First-principles data

compound, system, functional, remark, total electron-impact ionization cross section at 10 eV [Å²], total electron-impact ionization cross section at 12 eV [Å²], total electron-impact ionization cross section at 15 eV [Å²], total electron-impact ionization cross section at 20 eV [Å²], total electron-impact ionization cross section at 30 eV [Å²], total electron-impact ionization cross section at 50 eV [Å²]
gaseous Ge(vinyl)2, name: divinylgermanium, binary-encounter-Bethe (BEB) theory on G0W0 levels//ωB97X-D3(BJ), not checked against measurements, 0.394, 1.51, 3.42, 6.73, 11.2, 14.4